Calculated properties

Compound, System, Theory, Remark, q for E_VBM ≤ E_F ≤ E_CBM in a-In3GaZn2O8 [e]
Hf on In's site near the interface of amorphous HfO2 on amorphous In3GaZn2O8, "1.5 Å into the amorphous In3GaZn2O8 from interface 1, at a site bonded to 5 O", r2SCAN, one site in one model; shallow levels aren't counted, 1